Experimentally, CsI (Pm-3m) has an electronic permittivity of 3.03 (CsCl type). DFT-PBEsol gives CsCl-type CsI (Pm-3m) (on the r2SCAN+rVV10 structure) (remark: on the structure from r²SCAN+rVV10) an electronic dielectric constant of 3.45.

hybrid DFT (HSE06) gives BaEr₂ZnO₅ (#62) an electronic dielectric constant of 3.98.